Computed values

r2SCAN gives the (110) surface of Ni4Al3Si in Im-3m (no spin) a surface energy of 1.54 J/m2.
r2SCAN+U gives MoScO<sub>4</sub> in Pbcn a bulk modulus of 184 GPa.
r2SCAN predicts that Vac<sub>O</sub><sup>×</sup> in Ir<sub>2</sub>AgO<sub>6</sub> in P-31m has a change of the net moment by a vacancy of 2.19 μB.
r2SCAN+rVV10, against HSE06's band edges gives P<sub>i</sub> in Bi<sub>4</sub>SiSe<sub>7</sub> in P-3m1 a defect's deepest level, from the nearer band edge of 0.12 eV.
r2SCAN+rVV10 gives CuY<sub>2</sub>Te in Cmcm a net moment of 0.00 μB/atom.
r2SCAN gives LaPd3O4 in Pm-3n an energy of formation of -1.54 eV/atom.
band alignment in G0W0 (on r2SCAN's bands) predicts that the (100) surface of YAlO3 in Pnma (remark: about 0.4 eV less on a face of like energy) has an ionisation energy by G0W0 of 8.62 eV and an electron affinity by G0W0 at the most stable face of 0.24 eV.
HSE06 gives CdCuAgGeSe<sub>4</sub> in I-4 a computed least direct gap of 1.03 eV and a computed band gap with spin-orbit coupling of 0.97 eV.
r2SCAN predicts that the (001) facet of indium gallium zinc oxide (ZnInGaO<sub>4</sub>) in P2<sub>1</sub>/m has an ionization energy of 6.71 eV.
r2SCAN predicts that SmMgAu in P-62m has a volume of 23.5 Å³/atom.
r2SCAN+U predicts that Mn<sub>5</sub>Mg<sub>4</sub>Te<sub>3</sub>O<sub>18</sub> in P-1 has a shear modulus of 61 GPa and a Young's modulus of 158 GPa.
PBEsol-1/2 predicts that monoclinic MoY<sub>2</sub>O<sub>6</sub> has an excess of the least direct gap over the band gap in PBEsol-1/2 of 0.00 eV.
r2SCAN predicts that a (010)-oriented Co<sub>5</sub>Fe<sub>4</sub>Ge surface in C2/m has a surface energy of 2.40 J/m2.
r2SCAN predicts that interstitial He in Ti2CSb in P63/mmc has a binding energy of one added He atom of -3.55 eV, a volume that one added He atom takes up of 9.4 Å³ and a change of the cell's net moment with one He atom added of 0.00 μB.
MS2 gives Ru<sub>18</sub>Sc<sub>26</sub>Li<sub>9</sub> in P4mm a density of 5.14 g/cm³ and a states at Fermi level of 0.55 per eV per atom.
derived from HSE06, and from the study of self-trapping (r2SCAN+rVV10, with the carrier's self-interaction removed), with any spin-orbit correction predicts that CsSH in I4/m has a computed band gap, with any spin-orbit shift, less the depth of the self-trapped hole's level of 3.53 eV.